Calculated properties

Sb on Sn's site in Ba3Sn2O7 in I4/mmm (in the growth that favours it most) was studied in r2SCAN with HSE06 band edges (remark: further charges may be stable), where its midgap formation energy equals -1.14 eV.

Within r2SCAN+rVV10 with HSE06 band edges, Mg substituting for Ga (Mg_Ga) in F5GaIn2 in No. 15 (under the most favorable growth conditions for the defect) (remark: further charges may be stable) is found to have a midgap formation energy of 0.59 eV.